First-principles data

* h-BN (P6<sub>3</sub>/mmc), V<sub>B</sub>–N<sub>B</sub> pair, at the measured lattice, charge -2, spin 1/2, about C1 symmetry, nucleus: N with 1 N at 1.42 Å and 2 B at 1.46 to 1.52 Å, 1.42 Å from the atom with the most spin: HSE06 smallest-magnitude principal value of the ¹⁴N hyperfine tensor -0.01 MHz, intermediate-magnitude principal value of the ¹⁴N hyperfine tensor -5.25 MHz, A(¹⁴N) principal value (largest in magnitude) -5.69 MHz, core spin-polarisation contribution to the ¹⁴N Fermi contact term -0.72 MHz
* w-AlN, Ir<sub>Al</sub> center, charge -2, spin 1, about C3v symmetry, nucleus: N with 4 Al at 1.87 to 1.92 Å, 3.44 Å from the atom with the most spin, mean of 6 alike: HSE06 smallest-magnitude principal value of the ¹⁴N hyperfine tensor 0.52 MHz, intermediate-magnitude principal value of the ¹⁴N hyperfine tensor 0.55 MHz, A(¹⁴N) principal value (largest in magnitude) 1.38 MHz, core spin-polarisation contribution to the ¹⁴N Fermi contact term -0.15 MHz